Calculated properties

pristine Mo(110), surface Mo atom (bonded to 10 Mo, and to F of the adsorbate; level with the adsorbate-free surface's top heavy atom; one of 4 alike) beside reacted F2 (split into 2 × F (on Mo)), adsorbed at an areal density of 0.89/nm²; r²SCAN on r²SCAN+rVV10 geometries (remark: other products may be lower); ground-state q_Bader(Mo): 0.20 e; final-state partial charge on Mo from Bader analysis, including the charge of the core hole: -0.22 e; max–min spread in initial-state Mo 3d5/2 chemical shifts among like atoms: 0.09 eV